Simulation summary

Crystal, Symmetry, Case, Functional, Isotropic ¹¹B hyperfine coupling constant [MHz], b(¹¹B) (A∥ = a + 2b) [MHz], ¹¹B quadrupolar coupling constant CQ [MHz], Voronoi atomic spin population ρ [electrons]
h-BN, P63/mmc, "B on N's site next to N on B's site, at the measured lattice, charge +1, spin 1/2, about Cs symmetry, nucleus: B with 3 N at 1.44 to 1.54 Å, 1.54 Å from the atom with the most spin", DD-PBE0 on HSE06 geometries, -12.5, 1.77, 3.23, 0.001